First-principles data

Calculations on tetragonal Pb2TiRuO6 (P4/mmm, #123) with DFT (r2SCAN) yield an E_form of -1.86 eV/atom.
Calculations on tetragonal ordered SnS0.5Se0.5 (P-4m2, #115) with hybrid DFT (HSE06) yield a computed VBM–CBM gap of 0.00 eV.
With DFT (r2SCAN), we obtain for orthorhombic Sc3HfCo4 (Pmmm, #47) (NSP calculation) a computed VBM–CBM gap of 0.00 eV.
With DFT (PBEsol), we obtain for CrMoP2 (P-6m2) (P-6m2 order with 6% unlike pairs) a V/N of 13.1 Å³/atom.
Calculations on tetragonal SbPSe (P4/nmm, #129) with LDA (VWN) (remark: doubtful) yield a density of states within about 0.2 eV of the Fermi energy of 0.465 states/eV per atom.
Calculations on a two-dimensional crystal of ordered MoSSe0.5Te0.5 with hybrid DFT (HSE06) (remark: doubtful) yield an E_vac − E_CBM of 4.30 eV.
Calculations on trigonal ordered Ga0.625Al0.375Se0.625S0.375 (P3m1, #156) (-0.75% axial strain in the [1-100] direction) with SevenNet-l3i5+D3(BJ) (machine-learned potential) yield a ΔE vs. the undeformed cell of 0.307 meV per atom and a σ (uniaxial, tension positive) of -0.564 GPa.
Calculations on HfCrAl6 (P4/mmm) with DFT (PBEsol) yield a V/N of 15.5 Å³/atom.
Calculations on tetragonal MgLi2SnSe4 (I-4, #82) with PET-MAD-S 1.6 (machine-learned potential) yield a Hill-averaged shear modulus G_H of 14.87 GPa, an aggregate Young's modulus Y (VRH) of 38.68 GPa, an elastic tensor component C11 of 43.27 GPa, an elastic tensor component C12 of 23.91 GPa, an elastic tensor component C13 of 27.97 GPa and an elastic tensor component C33 of 45.88 GPa.
With AM05, we obtain for BaTi2InO6 (Cm) a computed VBM–CBM gap of 0.20 eV.
Calculations on Ag3AlGa2S6 (P31m) (P31m order with 33% unlike pairs) with DFT (PBEsol) yield an E_form of -0.52 eV/atom.
With PET-OMAD-S (machine-learned potential), we obtain for Be3Zn3Se4Te2 (P3m1) a min. optical phonon freq. at Γ (imag. as negative) of 32.63 1/cm.